First-principles data

Formula & Space group & Functional & Result \\
\hline
Ti2Mo2Pt & I4/mmm & DFT-HSE06 & calculated E_gap 0.00 eV \\
Ca2NiPtGa & No. 8 & DFT-HSE06 & mean atomic volume 20.5 Å³ per atom \\